Task: estimate the HSE result for Cd3HgSeS3 (Amm2, orthorhombic).
Answer: volume 26.5 Å³ per atom